When LaAuSn2 (Immm) is calculated with r²SCAN, the plasma frequency is 2.62 eV, the rms Fermi velocity is 4.31 ×10⁵ m/s, the resistivity times mean free path is 34.3 ×10⁻¹⁶ Ω m², the lowest plasma frequency is 2.34 eV, the highest plasma frequency is 2.82 eV and the resistivity times mean free path along best axis is 28.1 ×10⁻¹⁶ Ω m². When AcRhSnO6 (P-31c) is calculated with r²SCAN, the formation energy is -1.9 eV/atom. When triclinic C20H32O2Si4 (P-1, No. 2) is calculated with r2SCAN+rVV10 shifted to the HSE06 gap, the onset of direct absorption at 1 per μm is 5.01 eV, the calculated onset above band gap is 0.13 eV, the onset of direct absorption at 10 per μm is 5.36 eV, the direct absorption at 589 nm is 0.00 per μm and the efficiency of an ideal solar cell 0.5 μm thick by direct absorption is 0.0 %. When triclinic RbCu2MoBr8 (P-1, No. 2) is calculated with r2SCAN+U+rVV10, the formation energy is -0.8 eV/atom.